4H-carborundum, F–P defect pair ($\mathrm{F_{C}}$–$\mathrm{P_{Si}}$), 4H polytype, charge +2, on the C site with 4 Si at 1.89 Å and the Si site with 4 C at 1.89 to 1.90 Å, atom: P with 3 C at 1.83 to 1.87 Å, part of the defect
functional: r2SCAN ΔSCF
remark: such values missed their lab check, which had only other elements
P 2p core-level shift with respect to P_Si in the +1 charge state: -1.55 eV
initial-state contribution to the P 2p core-level shift relative to substitutional P on the Si site in charge state +1: -1.21 eV
final-state relaxation contribution to the P 2p BE shift (reference: P on the Si sublattice at charge +1): -0.34 eV

zinc-blende InP in F-43m, N on P's site, charge 0, atom: P with 4 In at 2.55 to 2.59 Å, 4.1 Å from the defect
functional: r2SCAN ΔSCF
remark: such values missed their lab check, which had only other elements; one k-point can split like atoms by about 0.3 eV
P 2p binding energy shift with respect to the pristine bulk: -0.01 eV
initial-state contribution to the P 2p core-level shift relative to the perfect crystal: 0.00 eV
final-state contribution to the P 2p core-level shift relative to the perfect crystal: -0.01 eV

β-Si3N4 in P63/m, P on Si's site next to a vacancy of Si, charge -3, atom: P with 4 N at 1.50 to 1.72 Å, part of the defect
functional: PBEsol ΔSCF on r2SCAN geometries
remark: such values missed their lab check, which had only other elements
P 2p core-level shift with respect to P_Si in the +1 charge state: -2.81 eV